amorphous SiO2 of ordinary density, built by bond switching, reaction Si-O + HBr → Si-Br + H-O of one molecule with one Si-O bond, at one 1.61 Å bond picked as typical, with the attacked Si bonded to 4 O, and the leaving O to 2 Si at an angle of 146° to the bond | r2SCAN+rVV10 (remark: barely checked against measurements; the glass is a bond-switching model; probably about 0.2 eV too low, to judge by coupled cluster on molecules; the attacked bond doesn't fully break) | ΔE‡ (relative to the separated gas molecule and glass) 2.09 eV | activation energy Ea from the lowest-energy pre-reaction state at the bond 1.00 eV
Si32P4O74 model of phosphosilicate glass with one phosphorus atom per eight silicon atoms, reaction P=O + HCl → P(Cl)-OH of one molecule with one P=O bond, at one 1.45 Å bond picked as typical, with the attacked P bonded to O at 1.45, O at 1.57, O at 1.58 and O at 1.58 Å, and the double bond's O to 1 P | r2SCAN+rVV10 (remark: barely checked against measurements; the glass is a bond-switching model; probably about 0.2 eV too low, to judge by coupled cluster on molecules) | ΔE‡ (relative to the separated gas molecule and glass) 1.42 eV | activation energy Ea from the lowest-energy pre-reaction state at the bond 1.63 eV